Task: estimate the PET-OMat-S (machine-learned potential) result for Pt$_3$Cu$_2$ (R$\bar{3}$m, no. 166) (at 4 GPa).
Answer: lowest zone-centre optic mode frequency (negative when imaginary) 42.78 cm^-1

Q: What does PET-MAD-S 1.6 (machine-learned potential) give for ZnSiAsSb (Cc, no. 9)?
A: The lowest zone-centre optic mode frequency (negative when imaginary) is 69.80 cm^-1.

Task: estimate the HSE06 result for Ca$_6$ZrSe$_8$ (Fm$\bar{3}$m, no. 225) (-0.75% biaxial strain in the (001) plane).
Answer: lowest zone-centre optic mode frequency (negative when imaginary) 75.50 cm^-1

Task: estimate the r2SCAN result for Ti$_3$Ru (Immm, no. 71) (+2% biaxial strain in the (001) plane, other dimensions held).
Answer: lowest zone-centre optic mode frequency (negative when imaginary) 164.5 cm^-1

Task: estimate the PBEsol result for BaLa2Zn3 (P4/mmm).
Answer: lowest zone-centre optic mode frequency (negative when imaginary) 55.57 cm^-1

Q: What does r2SCAN give for AlGa$_2$As$_2$Sb (P3m1, no. 156)?
A: The lowest zone-centre optic mode frequency (negative when imaginary) is 51.89 cm^-1, the mean κ$_{lat}$ (T = 300 K) is 26.09 W m⁻¹ K⁻¹, the 300 K lattice thermal conductivity (LTC) transverse to the c axis is 27.61 W m⁻¹ K⁻¹, the c-axis lattice thermal conductivity at 300 K is 23.04 W m⁻¹ K⁻¹ and the orientation-averaged phonon thermal conductivity at 300 K for isotopically pure material is 26.65 W m⁻¹ K⁻¹.

Task: estimate the r2SCAN result for CuInAl$_3$GaO$_8$ (R3m, no. 160).
Answer: lowest zone-centre optic mode frequency (negative when imaginary) 84.65 cm^-1

Task: estimate the HSE06 result for NaAg3ZrS4 (P-43m).
Answer: lowest zone-centre optic mode frequency (negative when imaginary) 41.32 cm^-1

Q: What does LDA give for AgZr$_2$Al (P4/mmm, no. 123)?
A: The lowest zone-centre optic mode frequency (negative when imaginary) is 116.9 cm^-1.

Task: estimate the PBEsol result for Cd$_4$MgHgSe$_5$Te (Cm, no. 8).
Answer: lowest zone-centre optic mode frequency (negative when imaginary) 22.75 cm^-1

Q: What does r2SCAN give for LaAgOS (Cmme) (on the lattice of LaAuOS)?
A: The lowest zone-centre optic mode frequency (negative when imaginary) is 20.52 cm^-1.

Q: What does r2SCAN give for CaLa$_2$Se$_4$ (Fd$\bar{3}$m, no. 227)?
A: The lowest zone-centre optic mode frequency (negative when imaginary) is 33.46 cm^-1, the one-third of the trace of the high-frequency dielectric tensor is 4.974, the directionally averaged long-wavelength refractive index is 2.230 and the linear birefringence (e-ray index minus o-ray index) is 0.000.

Task: estimate the GFN1-xTB (tight binding) result for ordered Si$_{0.5}$Ge$_{0.125}$Sn$_{0.375}$ (P2, no. 3) (-1.2% uniaxial strain along [001]).
Answer: lowest zone-centre optic mode frequency (negative when imaginary) 27.83 cm^-1

Task: estimate the r2SCAN result for ordered Mg$_{0.875}$Cd$_{0.125}$O (R$\bar{3}$m, no. 166).
Answer: lowest zone-centre optic mode frequency (negative when imaginary) 76.37 cm^-1, mean κ$_{lat}$ (T = 300 K) 16.33 W m⁻¹ K⁻¹, 300 K lattice thermal conductivity (LTC) transverse to the c axis 19.98 W m⁻¹ K⁻¹, c-axis lattice thermal conductivity at 300 K 9.027 W m⁻¹ K⁻¹ and orientation-averaged phonon thermal conductivity at 300 K for isotopically pure material 17.41 W m⁻¹ K⁻¹

Q: What does SevenNet-0 (machine-learned potential) give for BaZn2Sn (R-3m)?
A: The lowest zone-centre optic mode frequency (negative when imaginary) is 49.35 cm^-1.

Task: estimate the PBEsol result for PbSnSSe (P2/m, no. 10) (-0.8% biaxial strain in the (010) plane).
Answer: lowest zone-centre optic mode frequency (negative when imaginary) -39.23 cm^-1

Q: What does PET-OMAD-S (machine-learned potential) give for In$_4$AuSb$_5$ (Imm2, no. 44)?
A: The lowest zone-centre optic mode frequency (negative when imaginary) is 22.12 cm^-1.

Task: estimate the PET-OMAD-S (machine-learned potential) result for ZnPbP$_2$ (I$\bar{4}$2d, no. 122).
Answer: lowest zone-centre optic mode frequency (negative when imaginary) 58.67 cm^-1, mean κ$_{lat}$ (T = 300 K) 12.43 W m⁻¹ K⁻¹, 300 K lattice thermal conductivity (LTC) transverse to the c axis 12.51 W m⁻¹ K⁻¹, c-axis lattice thermal conductivity at 300 K 12.25 W m⁻¹ K⁻¹ and orientation-averaged phonon thermal conductivity at 300 K for isotopically pure material 12.72 W m⁻¹ K⁻¹

Task: estimate the PBEsol result for TaRe$_2$MoP$_4$ (P3m1, no. 156).
Answer: lowest zone-centre optic mode frequency (negative when imaginary) 90.81 cm^-1

Task: estimate the PET-OMat-S (machine-learned potential) result for ordered MgS$_{0.5}$Te$_{0.5}$ (P3m1, no. 156).
Answer: lowest zone-centre optic mode frequency (negative when imaginary) 31.16 cm^-1

Q: What does PBEsol give for HfMo$_3$N$_4$ (Pm$\bar{3}$m, no. 221)?
A: The lowest zone-centre optic mode frequency (negative when imaginary) is -327.9 cm^-1.

Task: estimate the PBEsol result for lithia (P4$_2$/mnm, no. 136) (started as P42/mnm).
Answer: lowest zone-centre optic mode frequency (negative when imaginary) 148.7 cm^-1

Q: What does HSE06 give for CoSnF$_6$ (R$\bar{3}$, no. 148)?
A: The lowest zone-centre optic mode frequency (negative when imaginary) is 86.07 cm^-1.

Q: What does r2SCAN give for Mg$_4$ZnCdS$_6$ (C2/m, no. 12) (at 15 GPa)?
A: The lowest zone-centre optic mode frequency (negative when imaginary) is 90.52 cm^-1, the one-third of the trace of the high-frequency dielectric tensor is 5.832 and the directionally averaged long-wavelength refractive index is 2.415.